First-principles data

crystal; system; functional; remark; result
bare Ta(110); "Si atom (bonded to N and 3 C; one of 2 alike) of intact adsorbed SiMe3(NHSiMe3), coverage 0.81 per nm²"; PBEsol ΔSCF on r2SCAN+rVV10 geometries; not checked against measurements; core-level Si 2p3/2 binding-energy shift (relative to Si bonded to N and 3 C in gaseous SiMe3(NHSiMe3), after adding the adsorbate-free surface's work function) 0.32 eV
α-cristobalite SiO2 (101) with silanol number αOH = 4.9 nm⁻² (single silanols); "Si atom (in H2IO3Si; bonded to H, O and I, and to O of the surface) of the adsorbed product of the step O-SiH2I* + O3 → O-SiHI(OOOH)* (earlier: SiH2I2 binds at O-H and loses I as HI), θ = 0.61 nm⁻²"; r2SCAN ΔSCF on r2SCAN+rVV10 geometries; "not checked against measurements; the product may have lower forms"; "Si 2p3/2 BE shift relative to gas-phase SiH2I2 (Si bonded to 2 H and 2 I) 0.38 eV; Si 2p3/2 core-level shift in the initial-state approximation, referenced to Si with 2 H and 2 I bonded neighbours in gaseous SiH2I2 0.55 eV; core-hole screening contribution to the Si 2p3/2 BE shift (referenced to Si with 2 H and 2 I bonded neighbors in SiH2I2 vapor) -0.17 eV"
bare Cu(111); Si atom (bonded to 2 H and 2 N, and to 2 Cu of the surface) of intact adsorbed SiH2(NMe2)2, coverage 1.14 per nm²; RPBE ΔSCF on r2SCAN+rVV10 geometries; not checked against measurements; core-level Si 2p3/2 binding-energy shift (relative to Si bonded to 2 H and 2 N in gaseous SiH2(NMe2)2, after adding the adsorbate-free surface's work function) -0.85 eV
HfO2(-111) (monoclinic, hydroxylated, 2.3 terminal OH nm⁻² + 2.3 bridging OH nm⁻²); Si atom (bonded to 2 H and N, and to 2 O of the surface) of intact adsorbed SiH3(NEt2), θ = 0.76 nm⁻²; r2SCAN ΔSCF on r2SCAN+rVV10 geometries; not checked against measurements; "core-level Si 2p3/2 binding-energy shift (relative to Si bonded to 3 H and N in gaseous SiH3(NEt2)) -0.33 eV; initial-state part of the Si 2p3/2 shift (relative to Si bonded to 3 H and N in gaseous SiH3(NEt2)) 1.34 eV; final-state (screening) part of the Si 2p3/2 shift (relative to Si bonded to 3 H and N in gaseous SiH3(NEt2)) -1.67 eV"